* intermetallic Ir2Rh, film with its surfaces parallel to the (001) planes, thickness ~11 Å, Co replacing the outermost Rh atoms: v2-sregTM (remark: doubtful) E_vac − EF 5.14 eV
* AsTe2 (P-3m1), (11-20) surface, 14.5 Å film: hybrid DFT (HSE06) E_vac − EF 4.95 eV
* intermetallic ScPd6Ga2 (010) (C2/m, #12), film 6.7 angstroms in thickness: DFT (PBEsol) E_vac − EF 4.54 eV
* intermetallic Ir3Co (11-20) (R-3m, #166), film 8.0 angstroms in thickness: DFT (LDA) E_vac − EF 5.13 eV
* ScPdP (scandium palladium phosphide) (P-62m, #189), (10-10) slab, film 22.6 angstroms in thickness: r2SCAN+SOC E_vac − EF 2.89 eV
* intermetallic CaYPt2, film with its surfaces parallel to the (110) planes, ~10 Å thick, indexed on the ordered crystal's axes: DFT (PBEsol) E_vac − EF 3.27 eV
* BaIr2BAs (100) (I4mm, #107), film 7.9 angstroms in thickness: DFT (r2SCAN) E_vac − EF 3.80 eV
* intermetallic V3Mo3Al (010) (P-1, #2), film 11.3 angstroms in thickness: DFT (PBEsol) E_vac − EF 4.29 eV
* TlNi3O6 (thallium nickel oxide) (C2/m, #12), (010) slab, film 4.2 angstroms in thickness: DFT (r2SCAN) E_vac − EF 5.99 eV
* intermetallic Nb8In (110) (I4/mmm, #139), film 6.9 angstroms in thickness: hybrid DFT (HSE06) E_vac − EF 4.53 eV
* intermetallic Fe2Al (001) (I4_1/amd, #141), film 16.7 angstroms in thickness: DFT (r2SCAN) E_vac − EF 4.59 eV
* intermetallic MnFe3Ni2 (001) (C2/m, #12), film 10.4 angstroms in thickness: DFT (r2SCAN) (remark: doubtful) E_vac − EF 4.58 eV
* YScIrNi (F-43m), (110) surface, 6.9 Å film: v2-sregTM E_vac − EF 3.68 eV
* CaScPt2Ga2 (P-3m1), (11-20) surface, 4.4 Å film: hybrid DFT (HSE06) E_vac − EF 3.95 eV
* LuFeNO (P4/mmm), (110) surface, 4.6 Å film: DFT (r2SCAN) E_vac − EF 2.62 eV
* intermetallic WCr, film with its surfaces parallel to the (001) planes, thickness ~12 Å, Mo replacing the outermost W atoms: DFT (LDA) E_vac − EF 4.34 eV
* Mg5Zn (P-6m2), (11-20) surface, 9.4 Å film: DFT (PBEsol) E_vac − EF 3.51 eV
* Hf6AuAs2 (hafnium gold arsenide) (P-62m, #189), (10-10) slab, film 12.8 angstroms in thickness: DFT (r2SCAN) E_vac − EF 3.98 eV
* intermetallic TaNiAl2 (110) (P4/mmm, #123), film 10.0 angstroms in thickness: vdW-DF-C09 E_vac − EF 4.25 eV
* intermetallic NbCo (001) (Pnma, #62), film 7.5 angstroms in thickness: DFT (LDA) E_vac − EF 3.90 eV
* LaTiAlGe2 (lanthanum titanium aluminum germanide) (I-4m2, #119), (100) slab, film 8.1 angstroms in thickness: DFT (PBEsol) E_vac − EF 3.78 eV
* intermetallic SrLaGa2 (010) (P2_1/m, #11), film 10.8 angstroms in thickness: rMS-RPBEl E_vac − EF 2.72 eV
* NbWS3Se, sheet: hybrid DFT (HSE06) (remark: doubtful) E_vac − EF 6.07 eV
* TiWO3 (C2/m), (100) surface, 20.8 Å film: DFT (PBEsol) E_vac − EF 4.27 eV